Simulation summary

With optB88-vdW//r2SCAN+rVV10, we obtain for the reaction [C2H5O]* + MoOCl4 → Cl* + [C2H5O]MoOCl3 at a full inhibitor layer of ethanol (bound by EtOH → C2H5O* + ½ H2; 6.7 per nm²) on bare TiN(100) surface (1.78 nm² periodic slab model) (remark: not checked against measurements) a reaction energy from the separated reactants to the separated products of -0.40 eV.

With rev-vdW-DF2, we obtain for Ru(CO)* → Ru* + CO* on the Ru(10-15) surface (remark: this method puts whole depositions too far uphill) a ΔE of reaction with adsorbates at infinite separation of -0.05 eV.

Calculations on the reaction Ru(dmbd)(CO)3 → Ru(dmbd)(CO)2* + CO (Ru(dmbd)(CO)3 = tricarbonyl(2,3-dimethylbutadiene)ruthenium) on amorphous TiO2 with 4.1 OH/nm² (1.46 nm² periodic slab model) with rev-vdW-DF2//r2SCAN+rVV10 (remark: not checked against measurements; one patch of a glass that a learned potential made) yield a reaction energy before product desorption, relative to the separated reactants of 0.53 eV, a reaction energy from the separated reactants to the separated products of 0.76 eV and an E_des of the gaseous product of 0.23 eV.

With RPBE//rev-vdW-DF2, we obtain for *BHOC(CF3)(CHC(CF3)(O)) dissociation to *hfac + *BH on Rh(111) (hfac: hexafluoroacetylacetonate) (remark: not checked against measurements) a ΔE of reaction with adsorbates at infinite separation of 0.63 eV.

With optB88-vdW//r2SCAN+rVV10, we obtain for the reaction C4H7O* + H2O → butanal + OH* at a full inhibitor layer of butanal (bound by butanal → C4H7O* + ½ H2; 5.9 per nm²) on clean (110) facet of Mo (1.54 nm² periodic slab model) (remark: r2SCAN+rVV10 missed its lab check on layers' densities and losses; the reference surface relaxed to a lower form) a reaction energy before product desorption, relative to the separated reactants of -0.59 eV, a reaction energy from the separated reactants to the separated products of 0.19 eV, a reaction energy between isolated reactants and isolated products, surface annealed of 0.12 eV and an E_des of the gaseous product of 0.78 eV.

With r2SCAN+rVV10//rev-vdW-DF2, we obtain for the surface dissociation step CH3N(C)CH2CH2NC* + * → CH3N(C)CH2CHNC* + H* on Al/Co-terminated CoAl(110) (remark: not checked against measurements; the slab's lower magnetic state isn't used) a ΔE of reaction with adsorbates at infinite separation of 0.01 eV.

With optB88-vdW//r2SCAN+rVV10, we obtain for the reaction Hacac → acac* + H* (by O-H scission, opening one of the surface's Si-O bonds; Hacac = acetylacetone (enol)) on amorphous SiO2 with 4.1 OH/nm² (1.45 nm² periodic slab model) (remark: not checked against measurements; one patch of a glass that a learned potential made; the slab has a lower form) a reaction energy before product desorption, relative to the separated reactants of -1.00 eV.

With r2SCAN+rVV10//rev-vdW-DF2, we obtain for SiFN(CH3)2* → SiN(CH3)2* + F* on C49 TiSi2(021) (Si-terminated, a < c < b setting) (remark: not checked against measurements) a ΔE of reaction with adsorbates at infinite separation of -0.10 eV.

Calculations on the reaction O-H* + O-GaEt2* → (O)2GaEt* + C2H6 (later ligand exchange; following O-H* + GaEt3 → O-GaEt2* + C2H6; the grafted Ga is bonded to one O and one OH of the surface) on hydroxylated α-Al2O3(0001), with 15.3 bridging OH per nm² (1.37 nm² cell) with HSE06-D3(BJ)//r2SCAN+rVV10 (remark: not checked against measurements) yield a reaction energy ΔEr to the isolated products of -0.23 eV, an energy change of reaction to the separated products at the most favorable site identified of -0.78 eV, a reaction energy to the adsorbed products, before desorption of -0.57 eV and a desorption energy of the gas-phase product of 0.34 eV.

With RPBE//rev-vdW-DF2, we obtain for the reaction Al(Cp)* → Al* + (Cp)* on Al-terminated Al3Ta(110) (remark: this method puts whole depositions too far uphill) a ΔE of reaction with adsorbates at infinite separation of -0.20 eV.

Calculations on breakdown of COH already adsorbed on Al-terminated RuAl(100) into OH* and adsorbed C with rev-vdW-DF2 (remark: not checked against measurements) yield a ΔE of reaction with adsorbates at infinite separation of -1.45 eV.

With r2SCAN+rVV10, we obtain for the reaction CH3* + H* → CH4(g) (recombinative desorption) at two neighbouring rebonded atoms at a step's foot (Si-CH3 and Si-H) on stepped Si(001)-(2×1) (rebonded SB steps, otherwise clean) (4.73 nm² simulation cell) (remark: not checked against measurements; a structure isn't fully relaxed; other bonds change too; the steps were kept buckled, though a level form with spins is lower in some methods) a reaction energy ΔEr to the isolated products of 2.06 eV and a reaction energy to the adsorbed products, before desorption of 1.90 eV.